Calculated properties

| compound | symmetry | system | theory | lowest optical phonon at the zone centre (negative if imaginary) [cm⁻¹] |
|---|---|---|---|---|
| Ga2In2SSe3 | #156 | +4.5% biaxial strain parallel to (0001), zero out-of-plane strain | PET-OMat-S+D3(BJ) (machine-learned potential) | 15.91 |
| CuAu-ordered GaInP2 | #115 | under biaxial strain of -2% in the (001) plane | DFT-PBE | 78.98 |
| cubic SrZrO3 | Pm-3m | - | PET-OMAD-S (machine-learned potential) | -84.17 |
| CoIrO6Sr3 | #167 | - | CHGNet 0.3.0 (machine-learned potential) | 78.68 |
| Al3As2Sb | #119 | - | DFT-PBEsol | 67.28 |
| IrMo5NbPt | #25 | - | PET-OMat-S (machine-learned potential) | 81.77 |
| Al4C2SeTe | #160 | - | PET-OMAD-S (machine-learned potential) | 23.57 |
| HfMoSi | #216 | - | PET-OMat-S (machine-learned potential) | 99.65 |